According to r²SCAN+U, NpMoO4(OH)2 (space group P-1) has a V_zz at the Mo nucleus of -19.6 ×10²¹ V/m², a (V_xx − V_yy)/V_zz at the Mo site of 0.27, a magnitude of e²qQ/h at the Mo site of 10.4 MHz, a highest pure quadrupole resonance frequency of molybdenum of 3.08 MHz, a V_zz at the H nucleus of 3.94 ×10²¹ V/m² and a (V_xx − V_yy)/V_zz at the H site of 0.07. At the r²SCAN+rVV10 level, RbK2AlSb2 (space group Ibam) shows a V_zz at the Sb nucleus of -16.1 ×10²¹ V/m², a (V_xx − V_yy)/V_zz at the Sb site of 0.38, a magnitude of e²qQ/h at the Sb site of 212 MHz and a highest pure quadrupole resonance frequency of antimony of 61.8 MHz.